DFT results

| Crystal | Case | Method | Length of the new Ge-N bond in the product [Å] |
|---|---|---|---|
| Ge(100)-2×1 with both atoms of every dimer capped by a single H | reaction Ge-H* + ZrCp(NMe2)3 → Ge-NMe2* + ZrH(C5H5)(NMe2)2 (ligand's swap with surface hydrogen), 1.28 nm² simulation cell | r²SCAN+rVV10 | 1.86 |